TlKCl in Cmcm, #63 | r2SCAN+rVV10 | plasma energy (minimum over polarisation directions): 0.01 eV | solar absorptance of a flat surface: 44 % | plasmonic FOM (−Re ε/Im ε) at 633 nm: 0.96 | spectral reflectance at 633 nm: 59 %
Nb₃KS₆ in P6₃22, #182, wavelength: 555, thickness: 200 | r2SCAN meta-GGA | plasma energy (minimum over polarisation directions): 0.09 eV | plasma frequency anisotropy ωp,mid/ωp,max along the principal axes: 1 | width of the transparency window above the lowest plasmon: 1.24 eV | spectral reflectance at 555 nm: 26 % | plasmonic FOM (−Re ε/Im ε) at 555 nm: 0.00 | lightness index L*: 58
PtSrBa in Pnma, #62 | r2SCAN meta-GGA | plasma energy (minimum over polarisation directions): 1.73 eV | solar absorptance of a flat surface: 45 % | plasmonic FOM (−Re ε/Im ε) at 633 nm: 0.77 | spectral reflectance at 633 nm: 60 % | visible light transmission (VLT) at 10 nm film thickness: 56 %
CuNaSb in F-43m, #216 | r2SCAN meta-GGA | plasma energy (minimum over polarisation directions): 5.50 eV | solar absorptance of a flat surface: 38 % | plasmonic FOM (−Re ε/Im ε) at 555 nm: 0.35 | spectral reflectance at 555 nm: 28 % | visible light transmission (VLT) at 10 nm film thickness: 84 % | absolute reflectance anisotropy between polarizations at 555 nm: 0 points
LiSr2Mg7P2 in P4/nmm, wavelength: 532, thickness: 10 | DFT (PBEsol) | plasma energy (minimum over polarisation directions): 0.53 eV | plasma frequency anisotropy ωp,mid/ωp,max along the principal axes: 1 | spectral reflectance at 532 nm: 65 % | plasmonic FOM (−Re ε/Im ε) at 532 nm: 1.09 | lightness index L*: 86 | a*: 2
BiSrLiTe in I4/mmm, #139 | r2SCAN+rVV10 | plasma energy (minimum over polarisation directions): 0.11 eV | solar absorptance of a flat surface: 46 % | plasmonic FOM (−Re ε/Im ε) at 633 nm: 0.00 | spectral reflectance at 633 nm: 59 %
HgTaS2 in Pbcm, wavelength: 835, thickness: 10 | r2SCAN meta-GGA | plasma energy (minimum over polarisation directions): 0.94 eV | plasma frequency anisotropy ωp,mid/ωp,max along the principal axes: 0.52 | width of the transparency window above the lowest plasmon: 0.00 eV | spectral reflectance at 835 nm: 46 % | plasmonic FOM (−Re ε/Im ε) at 835 nm: 0.44 | lightness index L*: 55
AlB2-type yttrium diboride | r2SCAN+rVV10 | plasma energy (minimum over polarisation directions): 4.81 eV | solar absorptance of a flat surface: 54 % | plasmonic FOM (−Re ε/Im ε) at 633 nm: 0.00 | spectral reflectance at 633 nm: 36 % | visible light transmission (VLT) at 10 nm film thickness: 48 % | absolute reflectance anisotropy between polarizations at 633 nm: 9 points
Ga₇SrP in I4mm, #107, wavelength: 532, thickness: 10 | DFT (PBEsol) | plasma energy (minimum over polarisation directions): 3.51 eV | plasma frequency anisotropy ωp,mid/ωp,max along the principal axes: 1 | spectral reflectance at 532 nm: 77 % | plasmonic FOM (−Re ε/Im ε) at 532 nm: 0.89 | lightness index L*: 90 | a*: 1
Cd₂PdSr₆ in P-62m, #189, wavelength: 633, thickness: 10 | DFT (PBEsol) | plasma energy (minimum over polarisation directions): 2.29 eV | spectral reflectance at 633 nm: 68 % | plasmonic FOM (−Re ε/Im ε) at 633 nm: 1.14 | lightness index L*: 84 | a*: -1 | b*: 13
ZrNb3Al2C2 in P3m1, wavelength: 450, thickness: 10 | DFT (PBEsol) | plasma energy (minimum over polarisation directions): 2.24 eV | spectral reflectance at 450 nm: 48 % | plasmonic FOM (−Re ε/Im ε) at 450 nm: 0.00 | lightness index L*: 74 | a*: 0.00 | b*: -1
GaPtSr₂Ge₂ in P3m1, #156, wavelength: 633, thickness: 10 | r2SCAN+rVV10 | plasma energy (minimum over polarisation directions): 1.05 eV | plasma frequency anisotropy ωp,mid/ωp,max along the principal axes: 1 | spectral reflectance at 633 nm: 49 % | plasmonic FOM (−Re ε/Im ε) at 633 nm: 0.04 | lightness index L*: 70 | a*: 3
Pd₃SrB₂ in P6/mmm, #191, wavelength: 532, thickness: 10 | DFT (PBEsol) | plasma energy (minimum over polarisation directions): 3.13 eV | spectral reflectance at 532 nm: 56 % | plasmonic FOM (−Re ε/Im ε) at 532 nm: 0.46 | lightness index L*: 80 | a*: -3 | b*: 9
TaSn₂S₂ in R3m, #160, wavelength: 633, thickness: 10 | DFT (PBE) | plasma energy (minimum over polarisation directions): 3.94 eV | spectral reflectance at 633 nm: 61 % | plasmonic FOM (−Re ε/Im ε) at 633 nm: 0.56 | lightness index L*: 80 | a*: 5 | b*: 5
Li2IrSi3 in P63/mmc | r2SCAN meta-GGA | plasma energy (minimum over polarisation directions): 3.93 eV | solar absorptance of a flat surface: 53 % | plasmonic FOM (−Re ε/Im ε) at 250 nm: 0.04 | spectral reflectance at 250 nm: 44 % | visible light transmission (VLT) at 10 nm film thickness: 25 %
MoTaS₄ in Pmma, #51 | r2SCAN meta-GGA | plasma energy (minimum over polarisation directions): 0.65 eV | solar absorptance of a flat surface: 68 % | plasmonic FOM (−Re ε/Im ε) at 633 nm: 0.00 | spectral reflectance at 633 nm: 31 % | visible light transmission (VLT) at 10 nm film thickness: 48 %
Y2MgSn2 in P4/mbm, wavelength: 300, thickness: 10 | DFT (PBE) | plasma energy (minimum over polarisation directions): 2.48 eV | spectral reflectance at 300 nm: 55 % | plasmonic FOM (−Re ε/Im ε) at 300 nm: 0.45 | lightness index L*: 77 | a*: 1 | b*: 0.00
barium pernitride (BaN₂) in I4/mmm, #139 | r2SCAN+D3 | plasma energy (minimum over polarisation directions): 4.34 eV | solar absorptance of a flat surface: 18 %
half-Heusler MgAuSn in F-43m | r2SCAN meta-GGA | plasma energy (minimum over polarisation directions): 6.78 eV | solar absorptance of a flat surface: 34 % | plasmonic FOM (−Re ε/Im ε) at 633 nm: 1.34 | spectral reflectance at 633 nm: 62 % | visible light transmission (VLT) at 10 nm film thickness: 69 %
MgAgCd in I4mm, wavelength: 350, thickness: 10 | DFT (PBEsol) | plasma energy (minimum over polarisation directions): 6.47 eV | plasma frequency anisotropy ωp,mid/ωp,max along the principal axes: 1 | spectral reflectance at 350 nm: 79 % | plasmonic FOM (−Re ε/Im ε) at 350 nm: 2.22 | lightness index L*: 87 | a*: 0.00
BiSnNa₂ in P4/mmm, #123, wavelength: 633, thickness: 10 | DFT (PBEsol) | plasma energy (minimum over polarisation directions): 2.24 eV | plasma frequency anisotropy ωp,mid/ωp,max along the principal axes: 1 | width of the transparency window above the lowest plasmon: 0.00 eV | spectral reflectance at 633 nm: 73 % | plasmonic FOM (−Re ε/Im ε) at 633 nm: 4.71 | lightness index L*: 90
Lu₂GeC in P6₃/mmc, #194, wavelength: 450, thickness: 10 | r2SCAN+rVV10 | plasma energy (minimum over polarisation directions): 1.05 eV | spectral reflectance at 450 nm: 51 % | plasmonic FOM (−Re ε/Im ε) at 450 nm: 0.03 | lightness index L*: 77 | a*: -1 | b*: 0.00
Cd₂Pd in Pnma, #62, wavelength: 747, thickness: 10 | r2SCAN meta-GGA | plasma energy (minimum over polarisation directions): 5.42 eV | plasma frequency anisotropy ωp,mid/ωp,max along the principal axes: 0.71 | spectral reflectance at 747 nm: 83 % | plasmonic FOM (−Re ε/Im ε) at 747 nm: 1.52 | lightness index L*: 90 | a*: -2
Cu₅Pt₁₂Pd₁₀ in F-43m, #216, wavelength: 633, thickness: 10 | DFT (PBEsol) | plasma energy (minimum over polarisation directions): 4.76 eV | plasma frequency anisotropy ωp,mid/ωp,max along the principal axes: 1 | spectral reflectance at 633 nm: 74 % | plasmonic FOM (−Re ε/Im ε) at 633 nm: 0.87 | lightness index L*: 88 | a*: 0.00